PET-OMat-S (machine-learned potential) run on Mg2ZnY2Mn (space group I4mm) finished: formation energy = 0.00 eV per atom
HSE run on orthorhombic CaAu₂ (space group Imma, orthorhombic) finished: formation energy = -0.67 eV per atom
BEEF-vdW run on Zr2Pd3Ag (space group P4mm) finished: formation energy = -0.60 eV per atom
vdW-DF-cx run on NaHf2N3 (space group P-3m1) finished: formation energy = -1.65 eV per atom
PET-MAD-S 1.6 (machine-learned potential) run on tetragonal PtPd₂In (space group P4/mmm, tetragonal) finished: formation energy = -0.49 eV per atom
MS-B86bl run on tetragonal BaPdZnAs₂ (space group I4̄m2, tetragonal) finished: formation energy = -0.69 eV per atom
r²SCAN+rVV10 run on tetragonal ordered Hf₀.₅Zr₁.₅Zn (space group P4mm, tetragonal) finished: formation energy = -0.20 eV per atom
RPA@PBEsol run on tetragonal V₂NbNi (space group P4/mmm, tetragonal) (remark: doubtful: it includes the strain energy of another functional's geometry) finished: formation energy = 0.01 eV per atom
SevenNet-0 (machine-learned potential) run on orthorhombic Cu₂MnSiSe₄ (space group Fmm2, orthorhombic) finished: formation energy = -0.35 eV per atom
SevenNet-l3i5 (machine-learned potential) run on BaGa2O4 (space group I41/a) finished: formation energy = -1.91 eV per atom
LDA run on AlB2-type TiB₂ finished: formation energy = -1.18 eV per atom; vs experimental value: formation enthalpy -1.12 eV/atom (298 K, oxygen bomb calorimetry)
r²SCAN+rVV10 run on RuNiRh (space group I4mm) finished: formation energy = 0.10 eV per atom